First-principles data

At the PBEsol level, Al$_2$B$_3$P$_5$ in Cm shows a mean distance from P to its nearest neighbour of 1.994 Å.
At the PBEsol level, Ca$_2$Si$_2$P$_3$Br$_3$ in Cm shows a mean distance from P to its nearest neighbour of 2.148 Å.
At the PBEsol level, Sc$_3$B$_5$P$_8$ in Pm shows a mean distance from P to its nearest neighbour of 1.941 Å.
At the PBE level, K$_8$SbP$_5$ in Amm2 shows a mean distance from P to its nearest neighbour of 2.320 Å.